DFT-LDA predicts that a silver-for-magnesium substitution (Ag_{Mg}) in Al2CdSc4Mg (#166) (1 out of 4) has a lattice constant a of 4.785 Å, a lattice constant c of 23.46 Å, a mean distance from the doped site to its 8 nearest neighbours of 2.891 Å and a change in volume per atom of -0.438 %.